Q: What does r2SCAN+rVV10 give for KBe₆I₁₃ (potassium beryllium iodide) (R-3, rhombohedral)?
A: The rigidity modulus is 6 GPa and the Young's modulus E is 16 GPa.

Q: What does r2SCAN+rVV10 give for rock-salt LaS (Fm-3m)?
A: The rigidity modulus is 43 GPa and the Young's modulus E is 110 GPa.

Task: estimate the r2SCAN result for Sr21B6N20 (P2).
Answer: rigidity modulus 18 GPa and Young's modulus E 48 GPa

Q: What does r2SCAN+rVV10 give for CuHg₆Zn₈CmSe₈S₈ (Cm, monoclinic)?
A: The rigidity modulus is 17 GPa and the Young's modulus E is 48 GPa.

Task: estimate the r2SCAN result for Ba₆Ti₄Nb₄O₁₉ (barium titanium niobium oxide) (Cm, monoclinic).
Answer: rigidity modulus 79 GPa and Young's modulus E 198 GPa

Q: What does r2SCAN give for CrSnF7 (C2221)?
A: The rigidity modulus is 37 GPa and the Young's modulus E is 91 GPa.

Q: What does r2SCAN give for the Lu-Y-Co-Al compound LuY₄Co₄Al₃ (Cmcm, orthorhombic)?
A: The rigidity modulus is 35 GPa and the Young's modulus E is 93 GPa.

Q: What does r2SCAN+D4 give for Hf₅Te₂ (hafnium telluride) (I4/mmm, tetragonal)?
A: The rigidity modulus is 38 GPa and the Young's modulus E is 93 GPa.

Q: What does r2SCAN give for Dy₂O₃ (dysprosium oxide) (R-3m, rhombohedral) (no spin)?
A: The rigidity modulus is 29.9 GPa and the Young's modulus E is 83.9 GPa.
Measurements on Dy2O3 (Ia-3) find a shear modulus of 65 GPa (ceramic, 298 K, extrapolated to zero porosity) and a Young's modulus of 160 GPa (ceramic).

Q: What does r2SCAN+rVV10 give for Sr₂NCl (R-3m, rhombohedral)?
A: The rigidity modulus is 34 GPa and the Young's modulus E is 86 GPa.

Task: estimate the r2SCAN result for Mn₃Fe₂Ge₂Si (Ibam, orthorhombic).
Answer: rigidity modulus 65 GPa and Young's modulus E 170 GPa

Task: estimate the r2SCAN+U result for spinel CoCr₂O₄ (Fd-3m, cubic).
Answer: rigidity modulus 82 GPa and Young's modulus E 217 GPa

Task: estimate the r2SCAN+rVV10 result for Zr₇Ni₈Sn₄Sb₄ (zirconium nickel tin antimonide) (I-4m2, tetragonal).
Answer: rigidity modulus 75 GPa and Young's modulus E 187 GPa

Task: estimate the PBEsol result for Zr2Sn (P63/mmc).
Answer: rigidity modulus 59 GPa and Young's modulus E 151 GPa

Task: estimate the r2SCAN result for CoMn₇O₈ (cobalt manganese oxide) (F-43m, cubic).
Answer: rigidity modulus 25 GPa and Young's modulus E 71 GPa

Q: What does r2SCAN give for Co₃ZnB₂ (cobalt zinc boride) (P6/mmm, hexagonal)?
A: The rigidity modulus is 107 GPa and the Young's modulus E is 277 GPa.

Q: What does r2SCAN give for BaBi₂Se₄ (barium bismuth selenide) (Imma, orthorhombic)?
A: The rigidity modulus is 21 GPa and the Young's modulus E is 52 GPa.

Task: estimate the r2SCAN+U result for Cu3Mg16O19 (R-3).
Answer: rigidity modulus 107 GPa and Young's modulus E 265 GPa

Q: What does r2SCAN+rVV10 give for TlSiTe₂ (P-42₁c, tetragonal)?
A: The rigidity modulus is 10 GPa and the Young's modulus E is 26 GPa.

Q: What does r2SCAN+U give for HfVO₅ (hafnium vanadium oxide) (P2/c, monoclinic)?
A: The rigidity modulus is 28 GPa and the Young's modulus E is 69 GPa.

Task: estimate the r2SCAN+rVV10 result for AlV₂O₆F·2H₂O (C2/m, monoclinic).
Answer: rigidity modulus 39 GPa and Young's modulus E 84 GPa

Task: estimate the r2SCAN result for Cu₄Si (copper silicide) (P2₁3, cubic).
Answer: rigidity modulus 57 GPa and Young's modulus E 154 GPa

Q: What does r2SCAN give for Tl₂AlCl₉ (thallium aluminum chloride) (C222₁, orthorhombic)?
A: The rigidity modulus is 2 GPa and the Young's modulus E is 6 GPa.

Task: estimate the r2SCAN result for Ba₁₀La₂Cu₃O₆N₆ (C2/m, monoclinic).
Answer: rigidity modulus 32 GPa and Young's modulus E 83 GPa

Task: estimate the r2SCAN+U result for Cr2TiO5 (Cmcm).
Answer: rigidity modulus 94 GPa and Young's modulus E 242 GPa

Q: What does r2SCAN give for A15 W₃Si?
A: The rigidity modulus is 154 GPa and the Young's modulus E is 394 GPa.

Q: What does r2SCAN give for Nd₆Mg₃GeSe₁₄ (P3, trigonal)?
A: The rigidity modulus is 26 GPa and the Young's modulus E is 67 GPa.

Q: What does PBEsol give for the Pt-Pb-Sn compound Pt₃PbSn₅ (Imm2, orthorhombic)?
A: The rigidity modulus is 26 GPa and the Young's modulus E is 71 GPa.

Task: estimate the r2SCAN result for the Ir-Be-Zn compound Ir₂Be₂Zn (I4/mmm, tetragonal).
Answer: rigidity modulus 113 GPa and Young's modulus E 289 GPa

Q: What does r2SCAN+U give for NiGa2O4 (P21/m)?
A: The rigidity modulus is 88 GPa and the Young's modulus E is 228 GPa.

Q: What does r2SCAN give for Lu₃ZnPO₃F₂ (R-3m, rhombohedral)?
A: The rigidity modulus is 68 GPa and the Young's modulus E is 175 GPa.

Task: estimate the r2SCAN+rVV10 result for NaCa₁₁Sb₆ (sodium calcium antimonide) (P4/nmm, tetragonal).
Answer: rigidity modulus 26 GPa and Young's modulus E 63 GPa